Calculated properties

Formula	System	Method	Remark	Initial-state chemical shift of the O 1s binding energy from its mean in the defect-free film [eV]	Initial-state ΔBE(O 1s) vs. the same atom without the defect [eV]
a-InGaZnO$_{4}$ (low density, 4.75 g/cc)	O atom (bonded to 1 In and 2 Ga; 3.15 Å from the defect) at interstitial H (charge -1; as a hydroxyl; nearest metals Zn at 2.4 Å, Zn at 2.4 Å, Zn at 2.5 Å, Zn at 2.5 Å and Ga at 2.6 Å)	r²SCAN	not checked against measurements; a learned potential made the glass; it may ionize in a larger cell; metals trap two of the electrons, and in HSE06 such forms are almost never as stable as charge +1; without the cell's charged background, about 0.2 eV higher per unit of positive charge; with the core hole its sign may differ	0.12	-0.16
amorphous Ga$_{2}$O$_{3}$ (a-Ga$_{2}$O$_{3}$)	O atom (bonded to 3 Ga; 2.48 Å from the defect) at interstitial H (charge -1; as a hydroxyl; nearest metals Ga at 2.4 Å, Ga at 2.4 Å, Ga at 2.8 Å, Ga at 3.0 Å and Ga at 3.3 Å)	r²SCAN	not checked against measurements; a learned potential made the glass; metals trap two of the electrons, and in HSE06 such forms are almost never as stable as charge +1; includes a lasting rearrangement of the glass; without the cell's charged background, about 0.2 eV higher per unit of positive charge; with the core hole its sign may differ	0.02	-0.09
a-InGaZnO (In:Ga:Zn = 10:1:1)	O atom (bonded to 3 In; 3.09 Å from the defect) at interstitial H (charge -1; as a hydroxyl; nearest metals In at 2.5 Å, In at 2.6 Å, In at 2.8 Å, In at 2.8 Å and Zn at 3.4 Å)	r²SCAN	not checked against measurements; a learned potential made the glass; it may ionize in a larger cell; metals trap two of the electrons, and in HSE06 such forms are almost never as stable as charge +1; without the cell's charged background, about 0.2 eV higher per unit of positive charge; with the core hole its sign may differ	0.24	0.23
a-InGaZnO (In:Ga:Zn = 1:4:1)	O atom (bonded to 1 In and 2 Ga; 3.91 Å from the defect) at interstitial H (charge -1; as a hydroxyl; nearest metals Ga at 2.4 Å, Zn at 2.6 Å, In at 2.8 Å, In at 2.9 Å and Ga at 3.2 Å)	r²SCAN	not checked against measurements; a learned potential made the glass; metals trap two of the electrons, and in HSE06 such forms are almost never as stable as charge +1; without the cell's charged background, about 0.2 eV higher per unit of positive charge; with the core hole its sign may differ	-0.84	-0.61
a-InGaZnO (In:Ga:Zn = 2:1:2)	O atom (neighbours Ga at 1.83 Å (which has 4 O), Ga at 1.86 Å (3 O), Zn at 1.93 Å (4 O); 2.71 Å from the defect) at an O vacancy (charge 0; the missing O was bonded to 3 In and 1 Ga; nearest metals Ga at 1.8 Å, In at 2.0 Å, In at 2.4 Å, In at 2.5 Å and Ga at 3.5 Å)	r²SCAN	not checked against measurements; a learned potential made the glass; with the core hole its sign may differ	0.42	0.53
a-InGaZnO (In:Ga:Zn = 3:1:2)	O atom (neighbours Ga at 1.85 Å (which has 4 O), In at 2.03 Å (5 O), In at 2.08 Å (5 O); 3.81 Å from the defect) at interstitial H (charge -1; as H on metal; nearest metals Zn at 1.7 Å, In at 1.9 Å, Ga at 2.4 Å, Zn at 3.2 Å and In at 3.3 Å)	r²SCAN	not checked against measurements; a learned potential made the glass; usually not the lowest form at this charge; without the cell's charged background, about 0.2 eV higher per unit of positive charge; with the core hole its sign may differ	0.09	-0.34
amorphous In-Ga-Zn oxide (In:Ga:Zn = 2:2:1)	O atom (bonded to 1 In, 2 Ga and 1 Zn; 3.24 Å from the defect) at interstitial H (charge -1; as H on metal; nearest metals In at 1.9 Å, In at 2.0 Å, In at 2.8 Å, In at 3.1 Å and In at 3.4 Å)	r²SCAN	not checked against measurements; a learned potential made the glass; usually not the lowest form at this charge; without the cell's charged background, about 0.2 eV higher per unit of positive charge; with the core hole its sign may differ	0.25	0.00
a-InGaZnO (In:Ga:Zn = 4:2:3)	O atom (bonded to 1 In and 2 Ga; 3.01 Å from the defect) at an O vacancy (charge 0; the missing O was bonded to 1 In, 1 Ga and 1 Zn; nearest metals Ga at 1.6 Å, Zn at 1.7 Å, In at 2.3 Å, In at 3.0 Å and Zn at 3.1 Å)	r²SCAN	not checked against measurements; a learned potential made the glass; with the core hole its sign may differ	-0.01	-0.21
a-InGaZnO (In:Ga:Zn = 1:3:6)	O atom (bonded to 2 Ga and 1 Zn; 2.88 Å from the defect) at an O vacancy (charge +2; the missing O was bonded to 1 Ga and 3 Zn; nearest metals Zn at 2.2 Å, Ga at 2.5 Å, Zn at 2.6 Å, Zn at 2.7 Å and Zn at 3.4 Å)	r²SCAN	not checked against measurements; a learned potential made the glass; without the cell's charged background, about 0.2 eV higher per unit of positive charge; with the core hole its sign may differ	0.40	0.11
a-InGaZnO (In:Ga:Zn = 2:1:1)	O atom (bonded to 2 In and 2 Zn; 3.89 Å from the defect) at an O vacancy holding two H (charge +2; as one H on metal and a hydroxyl; the missing O was bonded to 4 In; nearest metals In at 2.0 Å, In at 2.3 Å, In at 2.4 Å, In at 2.7 Å and In at 3.6 Å)	r²SCAN	not checked against measurements; a learned potential made the glass; without the cell's charged background, about 0.2 eV higher per unit of positive charge; with the core hole its sign may differ	0.43	0.20
amorphous Ga-Zn oxide (Ga:Zn = 2:1)	O atom (bonded to 2 Ga and 1 Zn; 1.59 Å from the defect) at interstitial H (charge +1; as a hydroxyl; nearest metals Zn at 2.2 Å, Zn at 2.4 Å, Zn at 2.5 Å, Ga at 2.7 Å and Zn at 2.9 Å)	r²SCAN	not checked against measurements; a learned potential made the glass; without the cell's charged background, about 0.2 eV higher per unit of positive charge; with the core hole its sign may differ	-0.11	0.47
amorphous In-Ga-Zn oxide (In:Ga:Zn = 1:1:4)	O atom (bonded to 4 Zn; 3.03 Å from the defect) at an O vacancy holding one H (charge -1; as H on metal; the missing O was bonded to 1 Ga and 2 Zn; nearest metals Ga at 1.9 Å, Zn at 2.0 Å, Zn at 2.5 Å, Zn at 3.5 Å and Zn at 3.6 Å)	r²SCAN	not checked against measurements; a learned potential made the glass; metals trap two of the electrons, and in HSE06 such forms are almost never as stable as charge +1; includes a lasting rearrangement of the glass; without the cell's charged background, about 0.2 eV higher per unit of positive charge; with the core hole its sign may differ	0.17	0.16
amorphous In-Ga oxide (In:Ga = 1:2)	O atom (bonded to 2 In and 1 Ga; to 2 In and 2 Ga without the defect; 3.52 Å from the defect) at an O vacancy holding one H (charge -1; as H on metal; the missing O was bonded to 4 In; nearest metals In at 2.0 Å, In at 2.1 Å, In at 2.2 Å, In at 2.8 Å and Ga at 3.3 Å)	r²SCAN	not checked against measurements; a learned potential made the glass; metals trap two of the electrons, and in HSE06 such forms are almost never as stable as charge +1; without the cell's charged background, about 0.2 eV higher per unit of positive charge; with the core hole its sign may differ	-0.23	-0.47